Computed values

At the MACE-MPA-0 (machine-learned potential) level, Sc2PCl3 in #123 shows a volume per atom of 23.3 A^3/atom. According to MACE-MPA-0 (machine-learned potential), Be3MgO4 in #121 has a volume per atom of 8.2 A^3/atom.